optB88-vdW//r²SCAN+rVV10 run on bare Pt(111), reaction MoCp2H2 → MoH2(C5H5)* + C5H5* (MoCp2H2 = bis(cyclopentadienyl)dihydridomolybdenum), 1.07 nm² cell (remark: r2SCAN+rVV10 missed its lab check on barriers; a higher saddle may lie on the way; its electronic state is in doubt; the adsorbed molecule has a nearly broken bond; the path was followed in a higher electronic state) finished: E_a from the adsorbed state = 0.33 eV
r²SCAN+rVV10 run on hydroxylated (101) surface of α-cristobalite SiO₂ with 4.9 single silanol groups nm⁻², etch step (*CH2)(*O)2SiF + HF(g) + HF(g) → (*O)2SiF2 + *CH3 + HF(g) (HF breaking the Si-C back bond, with a second HF as the proton's relay; CH2 in place of one of the site's O neighbours), simulation cell with a 1.63 nm² cross-section parallel to the surface (remark: other bonds change too) finished: Si-F distance of the newly formed bond in the product = 1.57 angstrom, C-H distance of the newly formed bond in the product = 1.08 angstrom
binary-encounter-Bethe (BEB) theory on Hartree-Fock orbitals with an ωB97M-V threshold run on gaseous CuCp(thf), name: (cyclopentadienyl)(tetrahydrofuran)copper (remark: not checked against measurements; Hartree-Fock's electronic state may differ from DFT's) finished: Maxwellian electron-impact ionization rate coefficient at T_e = 2 eV = 1.7e-15 m³/s, Maxwellian electron-impact ionization rate coefficient at T_e = 3 eV = 8.1e-15 m³/s, Maxwellian electron-impact ionization rate coefficient at T_e = 5 eV = 3.8e-14 m³/s, Maxwellian electron-impact ionization rate coefficient at T_e = 10 eV = 1.7e-13 m³/s
r²SCAN+rVV10//rev-vdW-DF2 run on CF₃C(O)CC(CF)O/Cu(111) (remark: the same calculation in rev-vdW-DF2 missed its lab check) finished: energy of formation from H₂O(g), CH₄(g), HF(g) and H₂(g) = 11.36 eV
LDA run on B3 (zinc blende) GaN substitutionally doped with 2.08 cation% Mg and 2.08 anion% O, unstressed, disorder represented by a single Ga₄₇MgN₄₇O quasirandom cell (remark: not checked against measurements) finished: lattice parameter a = 4.460 angstrom
r²SCAN+rVV10 run on (0001) surface of cobalt with one adatom, reaction Co* + 3 CO(g) → Co(CO)3(g) at the added Co atom (originally bonded to 3 Co), simulation cell with a 1.31 nm² cross-section parallel to the surface (remark: not checked against measurements) finished: energy change of the overall reaction per etched atom = -1.42 eV
r²SCAN+rVV10 run on bare Ru(0001) surface, reaction [C5H6O2]H* + Hf(NMe2)4 → [C5H6O2]Hf(NMe2)3* + HNMe2 (Hf(NMe2)4 = tetrakis(dimethylamido)hafnium) at a full inhibitor layer of acetylacetone (enol) (bound by Hacac → C5H7O2* + ½ H2; 2.5 per nm²), less one molecule per cell,, cell footprint 1.57 nm² (remark: not checked against measurements) finished: final-state energy with products adsorbed, relative to reactants at infinite separation = -1.71 eV
r²SCAN run on H interstitial in amorphous In-Ga-Zn-O (In:Ga:Zn = 1:3:2), charge state -1, H bonded to Ga (1.57 Å), closest O 2.54 Å away from H (remark: a learned potential made the glass; this method's wavenumbers just missed their lab check) finished: highest-frequency H vibrational mode (harmonic) = 1873 1/cm, net atomic charge of H from Bader analysis = -0.44 e
r²SCAN run on rock salt AlN with In on 50% of the cation sites, stress-free, one quasi-random Al24In24N48 cell (remark: the same calculation in r2SCAN+rVV10 missed its lab check) finished: E − E_wz = 569.3 meV per formula unit
B2GP-PLYP-D3(BJ)//ωB97X-D3(BJ) run on the gas-phase dissociative ionization e⁻ + InMe2(NCO) → InMe(NCO)⁺ + CH3 + 2 e⁻ (remark: not checked against measurements) finished: thermodynamic threshold energy at 0 K = 9.56 eV
r²SCAN+rVV10 run on AlMe2Cl adsorbed on Si0.5Ge0.5(100)-(2×1), with one H on each dimer atom, adsorbed without dissociation, 0.82/nm² (remark: not checked against measurements; one random arrangement of the alloy; counts from the monomer, though the vapour can be largely dimers) finished: adsorption energy (negative if bound) = -0.65 eV
HSE06-D3//r²SCAN+rVV10 run on Si₂Cl₆ adsorbed on OH-terminated amorphous Al₂O₃ (7.2 OH nm⁻²), adsorbed without dissociation, 0.90/nm² (remark: not checked against measurements; one small patch, and a learned potential made the glass; the surface is metastable, as it has a lower form; a bond of the surface opens) finished: adsorption energy (negative if bound) = -1.59 eV
HSE06 run on β-Si3N4 (P63/m), interstitial Au, charge 0, spin 1/2, about C3h symmetry, nucleus: Si with 4 N at 1.73 Å, 6.06 Å from the atom with the most spin, mean of 6 alike (remark: the isotropic part lacks core polarization) finished: smallest-magnitude principal value of the ²⁹Si hyperfine tensor = -0.92 MHz, median-magnitude eigenvalue of A(²⁹Si) = -0.93 MHz, largest-magnitude principal value of the ²⁹Si hyperfine tensor = -1.08 MHz
r²SCAN run on InGaZnO₄ (amorphous), Ga atom (bonded to 4 O; 2.99 Å from the defect) at interstitial H (charge +1; as a hydroxyl; nearest metals Ga at 2.5 Å, Zn at 2.5 Å, Zn at 2.7 Å, Ga at 2.8 Å and Ga at 3.0 Å) (remark: not checked against measurements; a learned potential made the glass; includes a lasting rearrangement of the glass; without the cell's charged background, about 0.2 eV higher per unit of positive charge; with the core hole its sign may differ) finished: Ga 1s binding energy shift without final-state effects, relative to the Ga average in the defect-free film = -0.06 eV, initial-state ΔBE(Ga 1s) vs. the same atom without the defect = 0.16 eV
HSE06 (partly with r²SCAN force constants) + T-matrix and Boltzmann transport run on diamond (carbon), Cr substitutional, charge-neutral, N↑ − N↓ = 2 (remark: the same calculation in r2SCAN missed its lab check; leaves out scattering by the defect's spin or reorientation; rough, as it's largely extrapolated to long waves; from a small supercell, whose images affect the defect strongly) finished: lattice thermal conductivity at 300 K for a defect concentration of 1 × 10²¹ cm⁻³ = 193 W m-1 K-1
rev-vdW-DF2 run on hydroxylated m-HfO₂(-111) with 2.3 terminal and 2.3 bridging OH groups per nm², band of the skeletal bend at Hf bonded to seven O (mixed with the skeletal bend at Mo bonded to Cl and four O; 3 modes per cell) at the reacting site after the step O-H* + MoO2Cl2 → O-MoO2Cl* + HCl, cell covering 1.3 square nanometres (remark: such values missed their lab check in r2SCAN+rVV10; the product may have lower forms; less sure, as it couples to atoms that were held) finished: intensity-weighted mean harmonic frequency = 498 1/cm
RPBE on rescaled r²SCAN geometries run on molybdenum (Mo) (Im-3m, #229), interstitial C atom, P_CH₄ = P_H₂ = 1 bar, solid solution only, compounds not considered (remark: the same calculation in r2SCAN missed its lab check on heats of solution) finished: log10 of the equilibrium concentration of dissolved C in atoms per host atom at 100 °C = -25.8, log10 of the equilibrium concentration of dissolved C in atoms per host atom at 400 °C = -11.8, log10 of the equilibrium concentration of dissolved C in atoms per host atom at 800 °C = -5.1
HSE06 on r²SCAN+rVV10 geometries run on Mn-doped polar orthorhombic HfO₂ (Pca2₁) with Mn on 3.12% of cation sites and charge-compensating vacancies on 1.56% of O sites, unstressed, one Hf₃₁MnO₆₃ SQS, uniform polarization inversion, polar → tetragonal → reversed polar (remark: not checked against measurements) finished: switching barrier E_b = 62.8 meV per formula unit
HISS run on missing O atom near the interface of amorphous SiO₂ with amorphous InGaZnO₄, 0.1 Å into the amorphous SiO2 from interface 2, total charge 0, reaction: the O vacancy + H2 → 2 H on its cations (remark: one path at one site in one model; not checked against measurements) finished: initial-state energy, E_IS, with the lone neutral site and H₂ in the gas phase as the energy zero = 0.41 eV, apparent reaction barrier measured from the isolated neutral site and gaseous H₂ = 1.81 eV, final-state energy, E_FS, with the bare neutral site and H₂ in the gas phase as the energy zero = -0.62 eV
r²SCAN run on cubic BAs (F-43m), interstitial H, in its lowest form at each charge (remark: not checked against measurements) finished: relaxation volume of the defect with charge +1, electron chemical potential at the VBM = 8.3 Å^3, Ω_rel for q = +1 with E_F at the conduction-band minimum = 7.2 Å^3, biaxial strain coefficient of the defect formation energy ((001) plane, tensile positive), lowest value over all orientations, charge state +1, Fermi energy at the valence-band edge = -115 meV/%, upper bound over defect orientations of the formation energy change per unit tensile biaxial strain in the (001) plane, charge +1, Fermi level at VBM = -111 meV/%, minimum ∂E_form/∂ε over orientations, uniaxial tension along [110] with lateral relaxation, charge state +1, Fermi level at E_v = -88 meV/%, maximum strain derivative of the defect formation energy over orientations, uniaxial tension along [110], charge state +1, Fermi level at the VBM = -24 meV/%
DD-RSH-CAM run on CuAu-I Ga₀.₅Al₀.₅As, Mo substituting for Ga, alloy with ordered site occupancies finished: d_NN(Mo–As) at q = +1 = 2.46 angstrom, displacement of Mo from the lattice site in charge state +1 = 0.04 angstrom, d_NN(Mo–As) at q = 0 = 2.50 angstrom, displacement of Mo from the lattice site in charge state 0 = 0.03 angstrom, d_NN(Mo–As) at q = -1 = 2.53 angstrom, displacement of Mo from the lattice site in charge state -1 = 0.02 angstrom
LDA + Kubo-Greenwood on PBEsol geometries run on Ti (P63/mmc), randomly placed interstitial N atoms, 6.2 per 100 lattice sites, atoms at rest, averaged over directions (remark: not checked against measurements; the extrapolation to zero broadening is over 20% unsure) finished: residual (zero-temperature) resistivity = 65.9 μΩ-cm, concentration-normalised residual resistivity of the defects = 11 μΩ cm per % of sites
a collision-limit estimate on PBE0-D3(BJ) run on gas-phase reaction GaH2Et → GaHEt + H (remark: not checked against measurements) finished: upper-bound log10 k(p→∞) at 200 °C, with k in s⁻¹ = -18.9, upper-bound log10 k(p→∞) at 300 °C, with k in s⁻¹ = -12.6, upper-bound log10 k(p→∞) at 400 °C, with k in s⁻¹ = -8.3
HSE06 on r²SCAN geometries run on amorphous oxide of In and Ga in the atomic ratio 3:1, O atom (bonded to 3 In and 1 Ga; 3.52 Å from the defect) at interstitial H (charge -1; as a hydroxyl; nearest metals In at 2.4 Å, In at 2.5 Å, In at 2.6 Å, Ga at 2.9 Å and In at 2.9 Å) (remark: such values missed their lab check; a learned potential made the glass; it may ionize in a larger cell; metals trap two of the electrons, and in HSE06 such forms are almost never as stable as charge +1; the sign means little, as η is near 1) finished: nuclear quadrupole coupling constant C_Q of ¹⁷O = 2.08 MHz
HSE06 on r²SCAN geometries run on amorphous oxide of Ga and Zn in the atomic ratio 1:2, Zn atom (bonded to 4 O; 3.13 Å from the defect) at interstitial H (charge -1; as H on metal; nearest metals Zn at 1.7 Å, Zn at 1.7 Å, Zn at 2.8 Å, Ga at 2.8 Å and Zn at 3.1 Å) (remark: such values missed their lab check; a learned potential made the glass; usually not the lowest form at this charge) finished: electric quadrupole interaction constant C_Q(⁶⁷Zn) = 31.0 MHz
r²SCAN run on missing O atom near the interface of amorphous HfO₂ with amorphous In₂O₃, 0.0 Å into the amorphous HfO2 from interface 1, total charge +2, reaction: H in the O vacancy + H on a nearby anion → the vacancy + H2 (remark: one path at one site in one model; an end point may not be fully relaxed; may include a change elsewhere in the stack; not checked against measurements) finished: reverse reaction barrier = 0.22 eV
r²SCAN-D4//ωB97X-D3(BJ) run on dissociative electron attachment to gas-phase Os(OH)₂ producing Os(OH)⁻ and OH (remark: not checked against measurements; a ground state's spin is unsure) finished: thermodynamic threshold energy at 0 K = 3.30 eV
HSE06 on r²SCAN geometries run on amorphous mixed oxide of indium, gallium and zinc in the atomic proportions 1:4:1, Ga atom (neighbours O at 1.86, 1.88, 2.14, 2.14 and 2.33 Å; nearest metal Ga at 2.68 Å; 3.41 Å from the defect) at an O vacancy holding one H (charge 0; as H on metal; the missing O was bonded to 2 Ga; nearest metals Ga at 1.8 Å, Ga at 2.5 Å, Zn at 2.7 Å, Ga at 2.8 Å and Zn at 3.0 Å) (remark: a learned potential made the glass; this form is never the stable one in HSE06) finished: site-projected s spin magnetisation (PAW sphere) = 0.033 electrons, p-projected spin density integrated over the atomic PAW sphere = 0.030 electrons, d-projected spin population within the atomic PAW sphere = 0.016 electrons
r²SCAN+rVV10 run on hydroxylated β-Ga₂O₃(010) (5.8 terminal OH/nm², 5.8 bridging OH/nm²), Hf atom (in C6H18HfN3; bonded to 3 N, and to 4 O of the surface) of the adsorbed product of the step O-H* + Hf(NMe2)4 → O-Hf(NMe2)3* + HNMe2, surface concentration Γ = 0.73 nm⁻² (remark: the product may have lower forms) finished: shortest Hf-N bond distance = 2.05 angstrom, longest Hf–N bond length = 2.36 angstrom, closest Hf–O contact distance to the surface = 2.14 angstrom, longest Hf–O bond length to the surface = 2.62 angstrom, height above the topmost non-hydrogen atom of the adsorbate-free surface = 0.2 angstrom
r²SCAN+rVV10 run on hydrogenated amorphous silicon carbon nitride (SiCN:H) with 21 at.% H (model composition Si₄₆N₃₂C₂₆H₂₈), reaction Si-H + HF → Si-F + H2 of one molecule with one Si-H bond, local environment of one 1.48 Å bond selected for low product-state energy: target Si linked to 1 H and 3 N, outgoing H to 1 Si (remark: not checked against measurements; the glass is a bond-switching model; this glass's gap and easiest reactions may be those of defects) finished: initial-state energy (molecule next to the bond) referenced to the free gas and the bare glass = -0.50 eV
r²SCAN ΔSCF on r²SCAN+rVV10 geometries run on bare NiAl(110), N atom (bonded to 2 H and N) of intact adsorbed N2H4, coverage 1.08 per nm² (remark: its lab check passed, but had no case like this) finished: N 1s core-level binding energy (CLBE, Fermi-level reference, aligned to one measured peak) = 399.82 eV
PBEsol + a wind-force scattering model run on W (Im-3m), jump of one solute Cu atom into a neighboring W vacancy, 2.74 Å jump with fractional vector 0.5, 0.5, 0.5 (remark: the same calculation in r2SCAN missed its lab check; its sign is often wrong in transition metals) finished: wind effective valence times resistivity, K, with the current parallel to the atomic jump (negative sign for a wind force along the electron flow) = -66 μΩ-cm